Computed values

Task: estimate the RPBE//r2SCAN+rVV10 result for the reaction Zr* + 4 F* + 4 Zn(C2H5)2(g) → Zr vacancy + Zr(C2H5)4(g) + 4 ZnF(C2H5)(g) at a top Zr atom (originally bonded to 6 F; already out on the surface, 6.4 Å from its lattice site) on F-covered monoclinic ZrO<sub>2</sub>(-111), 18.0 F atoms/nm² (in a rebuilt form of the surface, 1.33 nm² cell) (remark: r2SCAN+rVV10 missed its lab check on which materials etch; the surface has many rebuilt forms, and lower ones may exist; the surface is metastable, as it has a lower form).
Answer: overall reaction energy per atom removed 6.12 eV

Task: estimate the ωB97M-V//r2SCAN+rVV10 result for the etch reaction GaF3(s) + 2 CH3SH(g) → GaF(SCH3)2(g) + 2 HF(g) of GaF<sub>3</sub> bulk phase in R-3c (remark: only r2SCAN+rVV10 has a lab check's verdict).
Answer: overall reaction energy per atom removed 2.37 eV

Task: estimate the r2SCAN+rVV10 result for the etch reaction CuCl(s) + NMe3(g) → CuCl(NMe3)(g) of CuCl bulk phase in F-43m.
Answer: overall reaction energy per atom removed 0.50 eV

Task: estimate the ωB97M-V//r2SCAN+rVV10 result for the reaction Zr* + 4 F* + HI(g) → ZrF3I(g) + HF(g) at the added Zr atom (originally bonded to 6 F) on β-phase ZrF<sub>4</sub>(100) with a single added ZrF<sub>4</sub> unit (1.54 nm² cell) (remark: r2SCAN+rVV10 missed its lab check on which materials etch).
Answer: overall reaction energy per atom removed 2.40 eV